At the HSE06 level, CaSi$_2$O$_5$ [P$\bar{1}$] shows a theoretical bandgap of 7.03 eV.
According to HSE06, ThSnSe [P4/nmm] has a theoretical bandgap of 0.00 eV.
According to HSE06, Ba$_3$SO$_6$ [Fm$\bar{3}$m] has a theoretical bandgap of 5.45 eV.
According to r²SCAN, GaRuO$_4$ [P2$_1$/c] has a theoretical bandgap of 0.37 eV.
According to r²SCAN, ordered Cd$_{0.6}$Zn$_{0.4}$Te$_{0.2}$Se$_{0.8}$ [C2] has a theoretical bandgap of 1.22 eV.
At the r2SCANh level, MgCd$_2$Te$_3$ [Cc] shows a theoretical bandgap of 2.27 eV.
According to HSE06, Sr$_{23}$MgNb$_4$O$_{32}$ [Cm] has a theoretical bandgap of 1.37 eV.
According to r²SCAN, La$_2$C$_2$S [C2/c] has a theoretical bandgap of 0.00 eV.
At the HSE06 level, InSb$_3$Se$_6$ [P2$_1$/m] shows a theoretical bandgap of 0.67 eV.
According to r2SCANh, RbAu$_3$Se$_2$ [P$\bar{3}$m1] has a theoretical bandgap of 2.34 eV.
According to an optimally tuned hybrid with spin-orbit coupling, Cs$_2$ZrO$_3$ [Cmcm] has a theoretical bandgap of 6.32 eV.
At the r2SCAN+rVV10 level, chalcopyrite CuBSe2 [I-42d] shows a theoretical bandgap of 1.66 eV.
At the HSE06 level, NiAl$_{31}$Bi$_{16}$P$_{16}$ [C2] shows a theoretical bandgap of 0.32 eV.
According to HSE06, Sc$_{15}$In$_{32}$AlO$_{72}$ [P3] has a theoretical bandgap of 3.97 eV.
According to an optimally tuned hybrid with spin-orbit coupling, CuCd$_2$GaSe$_4$ [I$\bar{4}$2m] has a theoretical bandgap of 1.59 eV.
According to r²SCAN, LaMg$_6$Sn$_2$ [P$\bar{3}$m1] has a theoretical bandgap of 0.00 eV.